r²SCAN+rVV10 gives orthorhombic Y3Co (001) [Pnma, #62] (slab thickness = 12.3 Å) a WF of 3.43 eV.
PBEsol gives a (100)-oriented film of ScCoC2 (thickness t ≈ 12 Å) a WF of 3.98 eV.
r2SCAN gives the (101) surface of Zr4GaSi [P4/mcc] (8.3 Å film) a WF of 3.45 eV.
rMS-RPBEl predicts that tetragonal NbPt8 (001) [I4/mmm, #139] (slab thickness = 7.8 Å) has a WF of 5.15 eV.
HSE06 predicts that monoclinic Cr2AgS4 (001) [C2/m, #12] (slab thickness = 5.3 Å) (remark: doubtful) has a WF of 5.42 eV.
r2SCAN gives the (10-10) surface of Sc6PtSe2 [P-62m] (12.9 Å film) a WF of 3.31 eV.
v2-sregTM predicts that cubic MgLaYAl (110) [F-43m, #216] (slab thickness = 10.6 Å) has a WF of 3.50 eV.
vdW-DF-cx gives the (010) surface of InBi [Pmmn] (16.9 Å film) a WF of 4.09 eV.
r2SCAN gives the (11-20) surface of IrCo2Pt [R-3m] (5.3 Å film) a WF of 4.74 eV.
PBEsol predicts that tetragonal IrB (100) [P4/nmm, #129] (slab thickness = 17.1 Å) has a WF of 5.11 eV.
r²SCAN+rVV10 predicts that tetragonal Ti4Co5Ag (110) [P4/mmm, #123] (slab thickness = 4.2 Å) has a WF of 4.17 eV.
r2SCAN gives cubic ScAgZn2 (110) [F-43m, #216] (slab thickness = 9.0 Å) a WF of 4.14 eV.
PBEsol gives tetragonal WRu3 (100) [I4/mmm, #139] (slab thickness = 3.8 Å) a WF of 4.70 eV.
PBEsol gives triclinic Mn2Fe5 (100) [P-1, #2] (slab thickness = 8.7 Å) a WF of 4.34 eV.
PBEsol predicts that tetragonal MgPt2Ni (100) [I4/mmm, #139] (slab thickness = 5.9 Å) has a WF of 4.75 eV.
r2SCAN predicts that a (10-10)-oriented film of MgCu3Zn2 (thickness t ≈ 11 Å) has a WF of 4.28 eV.